Simulation summary

amorphous In-Ga-Zn oxide (In:Ga:Zn = 3:1:1), O atom (bonded to 2 In, 1 Ga and 1 Zn; 3.78 Å from the defect) at interstitial H (charge +1; as a hydroxyl; nearest metals Zn at 2.4 Å, In at 2.6 Å, Ga at 2.7 Å, In at 3.1 Å and In at 3.1 Å) by r2SCAN meta-GGA (remark: not checked against measurements; a learned potential made the glass; without the cell's charged background, about 0.2 eV higher per unit of positive charge; with the core hole its sign may differ) => initial-state O 1s binding energy relative to the average for oxygen in the defect-free film 0.55 eV, defect-induced initial-state shift in the O 1s binding energy of the same atom 0.33 eV
amorphous Si3N4, surface groups: 4.3 NH2/nm² + 4.3 NH/nm², reaction N-H* + WCl5 → N-WCl4* + HCl, 1.16 nm² cell by optB88-vdW//r²SCAN+rVV10 (remark: r2SCAN+rVV10 missed its lab check on barriers; includes a surface proton's move; its edge-sharing tetrahedra may be unusually reactive; one patch of a glass that a learned potential made; other bonds change too; the slab has a lower form) => barrier height measured from the adsorbed state 0.78 eV
ZnSe in F-43m, (111) extrinsic stacking fault by PBEsol on r²SCAN geometries => fault-induced potential step ΔV (electron potential energy), crossing towards the cation face 0.008 eV
Chevrel-phase YMo6S8, r2SCAN structure by HSE06 hybrid DFT => Fermi velocity averaged over the Fermi surface 2.26 ×10⁵ m/s
gas-phase reaction B(OiPr)3 → BH(OiPr)2 + Me2CO by transition-state theory on r²SCAN-D4//PBE0-D3(BJ) (remark: not checked against measurements) => log10 of the first-order rate coefficient at the high-pressure limit, in s⁻¹, at 200 °C -15.0, log10 of the first-order rate coefficient at the high-pressure limit, in s⁻¹, at 300 °C -9.9, log10 of the first-order rate coefficient at the high-pressure limit, in s⁻¹, at 400 °C -6.3
dissociation of adsorbed HCl into Cl* and H* on Mo(110) at a Cl precoverage of 8.9 nm⁻², 1.12 nm² cell by harmonic transition-state theory on optB88-vdW//rev-vdW-DF2 (remark: the same calculation in rev-vdW-DF2 missed its lab check on clean surfaces' barriers; the barrier may be too high, as the path starts above the reactants' lowest state; the layer rearranges into a higher form than its reference, and a lower one may exist) => 200 °C forward rate constant, log10(k/s⁻¹) 3.7, 300 °C forward rate constant, log10(k/s⁻¹) 5.1, 400 °C forward rate constant, log10(k/s⁻¹) 6.1, base-10 logarithm of the reaction probability per incident gas molecule at 300 °C, if not blocked by the layer -6.8
reaction Ru(C2H5)Cp(CO)2(g) + 5/2 N2H4(g) → Ru(s) + C2H4(g) + 5 HCN(g) + 2 CO(g) + 11/2 H2(g) by rev-vdW-DF2 (remark: this method missed its lab check, putting depositions too far uphill) => electronic energy of reaction 7.97 eV, ΔG_rxn (200 °C, each gas at 1 bar) -0.53 eV, ΔG_rxn (300 °C, each gas at 1 bar) -1.94 eV, ΔG_rxn (400 °C, each gas at 1 bar) -3.37 eV
melt-quenched amorphous InGaZnO4 (quench rate 270 K/ps), O atom (bonded to 2 In and 1 Zn; 3.64 Å from the defect) at interstitial H (charge +1; as a hydroxyl; nearest metals Zn at 2.4 Å, Zn at 2.6 Å, In at 2.7 Å, Ga at 3.0 Å and In at 3.0 Å) by r2SCAN meta-GGA (remark: not checked against measurements; a learned potential made the glass; includes a lasting rearrangement of the glass; without the cell's charged background, about 0.2 eV higher per unit of positive charge; with the core hole its sign may differ) => initial-state O 1s binding energy relative to the average for oxygen in the defect-free film -0.65 eV, defect-induced initial-state shift in the O 1s binding energy of the same atom -0.43 eV
gas-phase dissociative electron attachment e⁻ + Pt(MeCp)Me2 → Pt(MeCp)Me⁻ (rearranged) + CH3 by ωB97M-V//ωB97X-D3(BJ) (remark: not checked against measurements) => thermochemical threshold at 0 K 1.09 eV
GeH4 on fluorinated α-Al2O3(0001) with 15.3 bridging F/nm², coverage 0.73 per nm², intact by ωB97M-V//r²SCAN+rVV10 (remark: not checked against measurements) => E_slab+ads − E_slab − E_ads,free -0.18 eV
gaseous Mo(OAc)2, name: bis(acetato)molybdenum by ωB97M-V//ωB97X-D3(BJ) => cation energy change on optimisation from the neutral molecule's geometry -0.69 eV
H2S/In0.5Ga0.5As(110) adsorption system with a bare substrate, coverage 0.69 per nm², intact by r²SCAN+rVV10 (remark: the alloy is an ordered stand-in) => q_ads (Bader, net) 0.04 e, vacuum-level change caused by the adsorbate -0.16 eV
a free-standing (110) film of 12 cation layers cut from monoclinic (P21/c) Hf0.5Zr0.5O2, Hf and Zr in alternate planes, bare by r²SCAN+rVV10 (remark: not checked against measurements; the k-mesh can miss a band edge) => ionisation energy on the higher-vacuum-level side 5.97 eV, ionization energy of the surface with the lower vacuum level 5.86 eV, electron affinity of the surface with the higher vacuum level 1.91 eV, lower-vacuum-level-side electron affinity 1.80 eV, calculated E_gap (counting any surface states) 4.06 eV
amorphous In-Ga-Zn oxide (In:Ga:Zn = 1:3:2), O atom (bonded to 1 In and 2 Zn; 3.33 Å from the defect) at an O vacancy (charge +2; the missing O was bonded to 1 In and 2 Ga; nearest metals Ga at 2.2 Å, In at 2.6 Å, Ga at 3.0 Å, Zn at 3.4 Å and In at 3.5 Å) by HSE06 on r²SCAN geometries (remark: such values missed their lab check; a learned potential made the glass; includes a lasting rearrangement of the glass) => electric quadrupole coupling constant C_Q of the O-17 nucleus 5.71 MHz
dissociation of adsorbed SiF2N(CH3)2 into SiFN(CH3)2* and F* on Si-terminated TaSi2(10-12) by rev-vdW-DF2 (remark: this method missed its lab check) => activation energy from the adsorbed reactant 1.14 eV
Zr3Al in Pm-3m, Zr–Al vacancy pair by r2SCAN meta-GGA (remark: this method missed its lab check on diffusion in compounds; a lower path may exist) => migration energy 1.85 eV, diffusion activation energy Q, E_f + E_m, stoichiometric composition at 300 °C 6.20 eV
surface reaction CH2CNHC_ads → CH2CNC_ads + H_ads on single-crystal Ni(111) by RPBE//rev-vdW-DF2 => activation energy from the adsorbed reactant 1.22 eV
gas-phase bond cleavage in SeCl(NCO)⁻ yielding Se(NCO) + Cl⁻ by ωB97M-V//ωB97X-D3(BJ) (remark: not checked against measurements) => reaction energy for dissociation at 0 K 1.18 eV
gaseous LaCl, name: lanthanum monochloride by PBE0-D3(BJ)//ωB97X-D3(BJ) (remark: not checked against measurements) => anion VDE 1.00 eV
interstitial Cl in amorphous In-Ga oxide (In:Ga = 3:1), at a site where it rests at charge -1 as a chloride ion, with Cl bonded to In at 2.56 Å, In at 2.63 Å, Fermi level at the conduction band minimum, against ½Cl2 by HISS (remark: a learned potential made the glass; not checked against measurements; one site in one model) => energy required to form the defect in charge state -1 -0.46 eV
quartz (SiO2) in P3221, Ge dopant on a Si site, charge -1, spin 1/2, about C1 symmetry, nucleus: Si with 4 O at 1.60 to 1.64 Å, 2.97 Å from the atom with the most spin by r²SCAN on HSE06 geometries (remark: a lower, rearranged state exists) => N↑ − N↓ in the atom's Voronoi cell 0.003 electrons
amorphous oxide with a metal composition of In:Ga:Zn = 10:1:1, In atom (bonded to 6 O; 3.71 Å from the defect) at an O vacancy (charge +2; the missing O was bonded to 4 In; nearest metals In at 2.3 Å, In at 2.4 Å, In at 2.4 Å, In at 2.8 Å and In at 3.4 Å) by LAK on r²SCAN geometries (remark: such values missed their lab check, which had only other elements; a learned potential made the glass) => ¹¹⁵In quadrupolar coupling constant C_Q -247 MHz
interstitial O in amorphous Ga2O3, at a site where it rests at charge 0 as a peroxide ion, with O bonded to Ga at 1.88 Å, Ga at 2.08 Å, and O bonded to Ga at 1.88 Å, Ga at 2.01 Å, Fermi level at the conduction band minimum, against ½O2 by HISS (remark: a learned potential made the glass; not checked against measurements, and a related check on crystals missed; one site in one model) => energy required to form the defect in charge state 0 1.10 eV, energy required to form the defect in charge state -2 -3.63 eV
monoclinic ZrO2 in P21/c, S on O's site, on the O site with 3 Zr neighbours at a mean 2.09 Å, net spin 0 μB at charge +6 and 1 μB at charge +5, in a metastable form at charge +6 by HISS (remark: it has rearranged away from the named sites; one charge is never the lowest (negative U); an unsure charge correction) => ΔQ (+6/+5) 10.35 amu^½ Å, maximum ionic displacement between the +6 and +5 charge states 2.04 Å